Simulation summary

According to RPBE//r2SCAN+rVV10, the reaction O-Hf(C5H5)(NMe2)2* + NH3 → O-Hf(NH2)(NMe2)2* + CpH (co-reactant's ligand exchange; following O-H* + HfCp(NMe2)3 → O-Hf(C5H5)(NMe2)2* + HNMe2; the grafted Hf is bonded to one O of the surface) on α-cristobalite SiO2(101) surface with a single-silanol density of 4.9 nm⁻² (cell cross-section 1.63 nm² parallel to the surface) (remark: r2SCAN+rVV10 missed its lab check on barriers; a barrierless path may exist; a higher saddle may lie on the way) has an activation barrier relative to the adsorbed state of 1.41 eV, a transition-state energy relative to the separated reactants of 1.08 eV, a reverse activation barrier measured from the adsorbed final state of 0.57 eV and an overall kinetic barrier for reaction and desorption (largest cumulative climb between any state and a later one) of 1.41 eV.

According to ωB97M-V/SMD//B3LYP-D4 with no outer waters, [FeCl2(OH)(H2O)2](aq) (distorted trigonal bipyramidal, sextet) has an energy of the highest occupied molecular orbital of -10.210 eV, a LUMO energy level (E_LUMO, potentially a diffuse state) of -1.238 eV, a continuum solvation free energy ΔG_solv of -110.5 kJ/mol and a total dipole moment of 10.51 D.

At the rev-vdW-DF2//r2SCAN+rVV10 level, the reaction HfCp(NMe2)3 → C11H22HfN3* + H* (by C-H scission; HfCp(NMe2)3 = (cyclopentadienyl)tris(dimethylamido)hafnium) at a full inhibitor layer of iodoethane (bound by EtI → C2H4* + I* + ½ H2; 2.7 per nm²) on bare W(110) (1.48 nm² cell) (remark: not checked against measurements; an unconfirmed saddle; the inhibitors move aside, over an unknown barrier) shows a transition-state energy relative to the separated reactants of 0.20 eV, an activation energy from the adsorbed state of 0.85 eV and a ΔE‡ shift of the TS level by the inhibitor (inhibited − uninhibited, best site on each) of 2.86 eV.

According to HSE06, Sn on Ga's site in zinc-blende GaSb (F-43m) (remark: this method missed its lab check) has a maximum stable charge state of 1 e and a lowest charge state that is stable of 0.00 e.

At the r2SCAN+rVV10 level, the reaction AsH2C(CH3)3(g) → AsHC(CH3)3* + H* (dissociative adsorption; AsHC(CH3)3 goes to the In atom and H to the P atom) at two top atoms that surface each other across a trough (bare In and bare P) on bare InP (110) surface (calculated in a cell of 1.47 square nanometers) (remark: this method missed its lab check on barriers) shows an energy barrier relative to the adsorbed reactants of 0.41 eV, a transition-state energy relative to the separated reactants of -0.60 eV and an E_a,rev of 0.24 eV.

According to r2SCAN on r2SCAN+rVV10 geometries, a C atom (in C2H5; bonded to 3 H and C) of reacted ZnEt2 (split into C2H5Zn (on N and Si) and C2H5 (on Si)) on bare β-Si3N4 (0001) surface (at a coverage of 0.67/nm²) (remark: the surface is metastable, as it has a lower form; other products may be lower) has a net Bader charge of the carbon atom in the ground state of 0.00 e, a Bader charge on core-ionised C, counting the hole's positive charge of -1.10 e and a Bader electron gain ΔN of the adsorbate in response to core ionization (overestimates the transferred charge) of 0.15.

According to rev-vdW-DF2, inward migration of atomic hydrogen at the (111) surface of rhodium (initial state: most stable subsurface site down to 2.15 Å, final state: most stable site 2.15–4.3 Å deep, moving atom: the most weakly adsorbed of 8 H per cell (14.2 nm⁻²), others remain adsorbed) (remark: not checked against measurements) has an E_a (overall, without ZPE) of 0.50 eV, a zero-point energy (ZPE) contribution to the activation barrier of 0.07 eV and a rate prefactor ν at 300 °C of 7.1e+12 s⁻¹.

At the r2SCAN level, Hf0.5Zr0.5O2 in the monoclinic P21/c structure with 4.69% O-site vacancies, uncompensated (fully relaxed Hf16Zr16O61 supercell, one special quasi-random structure) (remark: not checked against measurements) shows a short lattice constant of the pseudocubic cell of 5.125 Å, an intermediate pseudocubic lattice parameter of 5.209 Å and a length of the longest pseudocubic cell edge of 5.279 Å.

At the RPBE//rev-vdW-DF2 level, the (102) surface of PtSi (Pnma) (outer planes as cut: Pt/Si/Pt/Si at depths of 0.0/0.6/0.7/1.0 Å, axes: 5.7 × 3.6 × 6.0 Å) (remark: not checked against measurements) shows a surface energy σ of 1.28 J m⁻².

According to PBEsol, Ca-doped antipolar orthorhombic Pbca Hf0.5Zr0.5O2 with 3.12% Ca on the cation sites and 1.56% charge-compensating O vacancies on the O sites (epitaxially strained to the (111) plane of the polar phase at +1% biaxial strain, in its own lowest-energy orientation, single Zr16Hf15CaO63 SQS) (remark: not checked against measurements) has a short lattice constant of the pseudocubic cell of 5.046 Å, an intermediate pseudocubic lattice parameter of 5.097 Å and a length of the longest pseudocubic cell edge of 5.267 Å.

According to r2SCAN+rVV10, a surface Al atom (bonded to 5 O, and to N of the adsorbate; 1.9 Å below the adsorbate-free surface's top heavy atom) beside intact adsorbed NH3 on amorphous Al2O3 with 7.2 OH per nm² (coverage 0.90 per nm²) (remark: one small patch, and a learned potential made the glass; the surface is metastable, as it has a lower form) has a d_min(Al–O) of 1.83 Å, a longest Al-O bond distance of 2.09 Å and an Al–N bond length to the adsorbate of 2.04 Å.

According to r2SCAN, Pd2B (Pnnm) (remark: not checked against measurements) has an a-axis Drude plasma energy squared of 35.6 eV², a b-axis Drude plasma energy squared of 49.5 eV² and a cc component of the squared intraband plasma frequency, (ħω_p,cc)² of 17.0 eV².

At the r2SCAN+rVV10 level, a vacuum-separated Hf0.5Zr0.5O2 (111) slab containing 5 cation planes and constructed from the non-centrosymmetric orthorhombic structure (space group Pca2_1) (c as the polar axis, Hf layers alternating with Zr layers, each surface carrying 3 adsorbed NH3 per 45 Å²) (remark: not checked against measurements; sensitive to the arrangement of H; the k-mesh can miss a band edge) shows an ionization potential (IP) on the positive-polarization side of 3.06 eV and an ionisation potential at the negatively polarised face of 4.40 eV.

According to harmonic transition-state theory on RPBE//rev-vdW-DF2, the decomposition of chemisorbed or physisorbed CH3CH2CH2CH3 to surface-bound CH3CH2CH2CH2 and H on Co/Si-terminated CoSi(100) (remark: the barrier may be too low, as DFT didn't follow the whole path) has a base-10 logarithm of the per-site reverse rate constant in s⁻¹ at 300 °C and unit coverages of 9.2 and a log₁₀ of the surface reaction probability per collision from the gas phase at 300 °C of -12.6.

According to r2SCAN, an O atom (bonded to 2 In and 2 Zn; 3.55 Å from the defect) at interstitial H (charge +1; as a hydroxyl; nearest metals In at 2.5 Å, In at 2.6 Å, Zn at 2.8 Å, In at 3.1 Å and Ga at 3.3 Å) in amorphous multicomponent oxide with In, Ga and Zn cations in a mole ratio of 10:1:1 (remark: such values missed their lab check; a learned potential made the glass) has a ¹⁷O NMR quadrupolar coupling parameter C_Q of 1.79 MHz and an EFG asymmetry parameter η of 0.64.

According to LDA on r2SCAN geometries, shear displacement of 1/3[11-20] across the (0001) slip plane in hexagonal MoP (P-6m2) (remark: not checked against measurements) has a γ_us (normal and lateral relaxation) of 2285 mJ/m².

According to ωB97M-V/SMD//B3LYP-D4, the aqueous cleavage of the Si-Cl bond of Si(SiH3)3-Cl (a cluster model of silicon after a halogen's etch) by H3PO4 (3 further explicit waters, etchant at 1 mol/L, associative path) (remark: this method missed its lab check; rough, as its top isn't a saddle) has a gas-phase electronic contribution to the activation free energy at 25 °C of 164.7 kJ/mol, an implicit solvation contribution to the free energy barrier at 25 °C of -154.2 kJ/mol, a ΔZPVE term in ΔG‡ (25 °C) of 3.7 kJ/mol, a thermal enthalpy contribution to the Gibbs free energy of activation at 25 °C of -1.6 kJ/mol and an entropic contribution (−TΔS‡) to the Gibbs free energy of activation at 25 °C of 57.2 kJ/mol.

At the r2SCAN level, S at the (10-12)[1-210] symmetric tilt grain boundary in hcp Ru (one solute atom per 0.69 nm²) (remark: only its sign was checked against measurements) shows a Rice-Wang embrittlement energy per solute atom, signed negative for embrittlers and positive for cohesion enhancers, solute at its lowest-energy site on either fracture surface of -3.34 eV and a solute-induced change in work of separation, with the solute at its most stable site on either fracture surface of -0.78 J m⁻².

At the scalar-relativistic r2SCAN level, the beryllium–titanium neutral-atom pair in isolation (for the lowest state found, signed by the polarity of the titanium end) shows a dipole moment μ at an interatomic distance of 0.7 Å of 3.18 D, a dipole moment μ at an interatomic distance of 0.8 Å of 3.74 D, a dipole moment μ at an interatomic distance of 0.9 Å of 4.11 D, a dipole moment μ at an interatomic distance of 1 Å of 4.28 D, a dipole moment μ at an interatomic distance of 1.1 Å of 4.29 D and a dipole moment μ at an interatomic distance of 1.2 Å of 4.11 D.

According to ωB97M-V//ωB97X-D3(BJ), the gas-phase reaction SOF⁻ → SF + O⁻ (remark: not checked against measurements) has a dissociation energy at 0 K of 5.24 eV.

According to r2SCAN, Ti migration by the vacancy mechanism in TiSi2 (Fddd) (self-diffusion, axes a < b < c, rich limits set by the pure elements or spontaneous vacancies, ignoring other compounds) (remark: this method missed its lab check; an upper bound; diffusion in real samples may be far faster) has an activation energy of diffusion with equilibrium vacancies, Ti-rich of 7.99 eV and an activation energy of diffusion with equilibrium vacancies, Si-rich of 6.41 eV.

At the a mean-field microkinetic model on r2SCAN+rVV10//rev-vdW-DF2 (worse than guessing on published processes) level, thermal ALD of Mo on Mo(110) from Mo(PhEt)2, then HI, then H2 (doses: 10 Pa for 2 s then 100 Pa for 10 s then 100 Pa for 10 s, with 5 s purges, PhEt: ethylbenzene) (remark: this model missed its lab check; the model has no sink for the precursor's carbon, so any that stays limits growth; no growth of Mo, with solid MoC favoured; that may be false, as this functional puts deposition too far uphill) shows a net Mo growth per cycle at 100 °C of 0.00 atoms/nm², a net Mo growth per cycle at 200 °C of 0.00 atoms/nm², a net Mo growth per cycle at 300 °C of 0.00 atoms/nm² and a net Mo growth per cycle at 400 °C of 0.013 atoms/nm².

According to r2SCAN+rVV10, the reaction Si-CH3 + NH3 → Si-NH2 + CH4 of one molecule with one Si-CH3 bond in organosilicate glass (SiCOH) with two methyl groups to three Si (modelled as Si27C18O45H54) (mean over 3 typical bonds) (remark: this method missed its lab check on reaction energies; the glass is a bond-switching model) has a ΔE_r (free gas + empty glass → reacted glass + free gaseous byproduct, < 0 if favorable) of -0.74 eV.

According to LAK + Boltzmann transport with a constant mean free path, tetragonal LaRh2B2C (I4/mmm) (r2SCAN-optimized geometry) (remark: the same calculation in r2SCAN missed its lab check) has an ordinary R_H at 295 K (H ∥ a, low-field limit, negative if electron-like) of 1.62 ×10⁻¹⁰ m³/C, an ordinary Hall coefficient R_0 in the low-field limit (T = 295 K, H ∥ c, negative for electrons) of 2.44 ×10⁻¹⁰ m³/C and a low-field ordinary Hall constant at 295 K, averaged over field directions (positive if hole-like) of 1.89 ×10⁻¹⁰ m³/C.

According to CCSD(T)//ωB97X-D3(BJ), gaseous HfH(NMe2) (name: (dimethylamido)hydridohafnium) (remark: not checked against measurements; the spin-orbit correction may lower a closed shell slightly too much) has a vertical ionisation energy (VIE) of 6.65 eV, an ionization energy (adiabatic) of 6.46 eV, a VEA of 0.06 eV and an adiabatic electron affinity EA_ad of 0.16 eV.

At the HSE06 level, Au_i in rhombohedral ZnInGaO4 (R3m) (remark: this charge state isn't settled) shows an Au–O nearest-neighbour bond length for charge +1 of 1.96 Å.

At the r2SCAN level, NiAs-type PtSb shows an a of 4.179 Å and a unit cell dimension c of 5.526 Å. Experimentally, it has a = 4.138, c = 5.471 Å (NiAs type).

At the HSE06 on r2SCAN geometries level, a Zn atom (bonded to 5 O at 1.97 to 2.29 Å) in a-In-Zn-O (cation ratio In:Zn = 1:3) (pristine, quenched model 2) (remark: such values missed their lab check; a learned potential made the glass; the sign means little, as η is near 1) shows a nuclear quadrupole coupling constant C_Q of ⁶⁷Zn of 29.0 MHz.

According to r2SCAN, the In_Hf–V_O center in baddeleyite-type HfO2 (q = -1, 3-fold coordinated O site, host O–Hf bond lengths 2.04–2.14 Å) has a Hf Bader charge averaged over 2 atoms located 4.0 Å from the center of the defect of 2.64 e, a Bader charge on a single Hf atom at 4.1 Å from the defect centre of 2.64 e and a Bader charge on a single Hf atom at 4.7 Å from the defect centre of 2.66 e.

According to r2SCAN+rVV10, wurtzite AlN co-doped with Mg (4.17% of cation sites) and V (2.08% of cation sites) (fully relaxed Al45Mg2VN48 supercell, one special quasi-random structure) has a mean Z* of N normal to the c axis of -2.53 e and a mean Z*_zz of N (z ∥ c) of -2.70 e.

At the LDA level, Al-doped rutile TiO2 with 1 Al replacing Ti and 1 interstitial H per 8 formula units (lowest-energy config. found, (110) film strained to match RuO2, s.g. P1, ideal rutile axes a ≤ b, monodomain, 0 K, const. strain) (remark: the same calculation in r2SCAN+rVV10 missed its lab check; the cell is polar, so this may be a frozen ferroelectric's response; undoped rutile TiO2 comes out much too soft) shows a mean static relative permittivity of 120, a static k value in the film thickness direction of 121, an ε_a(0) of 83.8, a static dielectric constant along b of 102 and an ε_c(0) of 175.

At the r2SCAN-D4//PBE0-D3(BJ) level, the gas-phase reaction CBr2 → CBr + Br (remark: the program warned about an electronic state) shows a bond strength as the dissociation enthalpy at T = 298 K of 268.7 kJ/mol.